Computed values

| crystal | symmetry | system | method | m_h* (harmonic average over directions) [mₑ] |
|---|---|---|---|---|
| Cu₂AlGaS₄ | I4̄ | -2% (001) biaxial strain | PBE+D3 | 0.532 |